Calculated properties

r2SCAN+rVV10 shifted to the HSE06 gap run on YCuSnTe₃ in #63 finished: refractive index at long wavelengths = 3.68, electronic permittivity = 13.5, refractive index at 589 nm = 5.12, birefringence at long wavelengths = 0.303, birefringence at 589 nm = 0.753, onset of direct absorption at 1 per μm = 1.63 eV
r2SCAN+U shifted to the HSE06 gap run on Mg2FeSbO6 in P21/m finished: refractive index at long wavelengths = 1.98, electronic permittivity = 3.92, refractive index at 589 nm = 2.04, birefringence at long wavelengths = 0.056, birefringence at 589 nm = 0.074, Abbe number = 23
r2SCAN+rVV10 shifted to the HSE06 gap run on SiPBr in #31 finished: refractive index at long wavelengths = 2.43, electronic permittivity = 5.91, refractive index at 589 nm = 2.57, birefringence at long wavelengths = 0.096, birefringence at 589 nm = 0.151, Abbe number = 14
r2SCAN+rVV10 shifted to the HSE06 gap run on CsGdTeS in #187 finished: refractive index at long wavelengths = 2.41, electronic permittivity = 5.80, refractive index at 589 nm = 2.68, birefringence at long wavelengths = 0.104, birefringence at 589 nm = 0.254, onset of direct absorption at 1 per μm = 2.47 eV
r2SCAN+rVV10 shifted to the HSE06 gap run on C11H16ClNO2 in P-1 finished: refractive index at long wavelengths = 1.69, electronic permittivity = 2.86, refractive index at 589 nm = 1.72, birefringence at long wavelengths = 0.219, birefringence at 589 nm = 0.246, Abbe number = 29
r2SCAN+rVV10 shifted to the HSE06 gap run on RbNaGa₂Br₈ in #148 finished: refractive index at long wavelengths = 1.80, electronic permittivity = 3.24, refractive index at 589 nm = 1.84, birefringence at long wavelengths = 0.015, birefringence at 589 nm = 0.017, Abbe number = 30
r2SCAN shifted to the HSE06 gap run on Zr2ON2 in P1 finished: refractive index at long wavelengths = 2.57, electronic permittivity = 6.59, refractive index at 589 nm = 2.70, birefringence at long wavelengths = 0.037, birefringence at 589 nm = 0.048, Abbe number = 16
r2SCAN+rVV10 shifted to the HSE06 gap run on Sr₂MgAsP in #36 finished: refractive index at long wavelengths = 2.70, electronic permittivity = 7.30, refractive index at 589 nm = 3.16, birefringence at long wavelengths = 0.044, birefringence at 589 nm = 0.159, onset of direct absorption at 1 per μm = 1.99 eV
r2SCAN shifted to the HSE06 gap run on SrMgGe in #62 finished: refractive index at long wavelengths = 4.00, electronic permittivity = 16.0, refractive index at 589 nm = 4.50, birefringence at long wavelengths = 0.312, birefringence at 589 nm = 0.267, onset of direct absorption at 1 per μm = 0.84 eV
r2SCAN+U+rVV10 shifted to the HSE06 gap run on KCo₂CrCl₈ in #148 finished: refractive index at long wavelengths = 1.87, electronic permittivity = 3.51, refractive index at 589 nm = 1.94, birefringence at long wavelengths = 0.018, birefringence at 589 nm = 0.029, Abbe number = 14
r2SCAN+U shifted to the HSE06 gap run on K5V3F14 in Cccm finished: refractive index at long wavelengths = 1.46, electronic permittivity = 2.13, refractive index at 589 nm = 1.47, birefringence at long wavelengths = 0.016, birefringence at 589 nm = 0.014, Abbe number = 53
r2SCAN shifted to the HSE06 gap run on PON in #1 finished: refractive index at long wavelengths = 1.73, electronic permittivity = 3.00, refractive index at 589 nm = 1.75, birefringence at long wavelengths = 0.094, birefringence at 589 nm = 0.102, Abbe number = 58
r2SCAN shifted to the HSE06 gap+SOC run on LiSb₃O₄I₂ in #38 finished: refractive index at long wavelengths = 2.59, electronic permittivity = 6.71, refractive index at 589 nm = 2.85, birefringence at long wavelengths = 0.167, birefringence at 589 nm = 0.241, onset of direct absorption at 1 per μm = 2.42 eV
r2SCAN+U+rVV10 shifted to the HSE06 gap run on BaFeBr4 in I4122 finished: refractive index at long wavelengths = 1.76, electronic permittivity = 3.09, refractive index at 589 nm = 1.79, birefringence at long wavelengths = 0.046, birefringence at 589 nm = 0.052, Abbe number = 28
r2SCAN+U shifted to the HSE06 gap run on NaCeTi₂O₆ in #31 finished: refractive index at long wavelengths = 2.29, electronic permittivity = 5.24, refractive index at 589 nm = 2.53, birefringence at long wavelengths = 0.006, birefringence at 589 nm = 0.073, onset of direct absorption at 1 per μm = 1.97 eV
r2SCAN shifted to the HSE06 gap run on Gd₄N₂Se₃ in #12 finished: refractive index at long wavelengths = 2.53, electronic permittivity = 6.40, refractive index at 589 nm = 2.72, birefringence at long wavelengths = 0.065, birefringence at 589 nm = 0.105, onset of direct absorption at 1 per μm = 2.85 eV